| Formula | System | Method | Ge-Si Wiberg bond order (bond to the leaving group) | Intrinsic atomic orbital charge on the central Ge [e] | Intrinsic atomic orbital charge on the leaving Si [e] |
|---|---|---|---|---|---|
| intermediate in the aqueous oxidation of the Ge-Si bond of GeH2F-SiH3 (a cluster model of SiGe) by peracetic acid | 3 further explicit waters, etchant at 1 mol/L, multistep oxidation; at this point: with the bond whole | ωB97M-V/SMD//B3LYP-D4 | 0.88 | 0.60 | 0.60 |
| second TS in the Ge-Si bond-breaking reaction of the SiGe model cluster Ge(SiH3)(OH)2-SiH3 with OH⁻(aq) | 6 further explicit waters, etchant at 1 mol/L, associative path; at this point: Ge-Si breaks | ωB97M-V/SMD//B3LYP-D4 | 0.07 | 1.29 | -0.30 |